DFT results

| Formula | Symmetry | measured | Functional | Remark | Result |
|---|---|---|---|---|---|
| sodium chromium technetium oxide NaCrTcO4 | #6 | - | r2SCAN+U | - | density 4.63 g/cm³; formation energy with respect to competing phases 17 meV/atom |
| scheelite HfGeO4 | - | - | DD-r2SCANH with spin-orbit coupling | - | calculated band gap 7.28 eV |
| Be2HCl3 | #162 | - | r2SCAN+rVV10 | - | net spin moment 0.00 μ_B/atom |
| Sr5Fe6O8N4 | #5 | - | DFT (r2SCAN) | - | volume per atom 15.6 Å³/atom |
| intermetallic MnPd3 | #194 | MnPd3 (phase not stated): ordered moment = 4 μB (for Mn, neutron diffraction) | DFT (PBE) | - | largest atomic magnetic moment 3.93 μ_B; magnetisation μ_0M 0.00 T; absolute DOS spin polarization at E_F 0.0 %; magnetic energy difference ΔE = E_other − E_FM (lowest-energy other order) -10 meV per magnetic atom |
| intermetallic MnPb4 | #164 | - | DFT (r2SCAN) | - | calculated band gap 0.00 eV |
| CuAlP2Se6 | #1 | - | r2SCAN+rVV10 | - | heat of formation -0.36 eV/atom |
| LuBi3O4Se2 | #8 | - | HSE06+D3 | - | calculated band gap 2.12 eV |
| thorium selenide ThSe2 | #62 | - | hybrid DFT (HSE06) | - | B (HSE06) 86 GPa; shear modulus calculated with the HSE06 hybrid functional 31 GPa; E (HSE06) 84 GPa |
| Chevrel phase LiMo6Se8 | R-3 | - | DFT (r2SCAN) | the magnetic order is undecided | net spin moment 0.04 μ_B/atom |
| Cs2MoO(P2O7) | #32 | - | r2SCAN+U | the magnetic order is undecided | largest atomic magnetic moment 0.86 μ_B; magnetisation μ_0M 0.10 T; magnetic energy difference ΔE = E_other − E_FM (lowest-energy other order) -0.5 meV per magnetic atom |
| lithium nickel iron oxide Li3Ni4FeO8 | #2 | - | r2SCAN+U | - | density 5.19 g/cm³; formation energy with respect to competing phases 16 meV/atom |